Calculations on the AlCuSe2 (11-20) surface (R3m, #160) (7.9 Å film) with DFT-PBEsol yield a VBM depth below vacuum of 5.25 eV.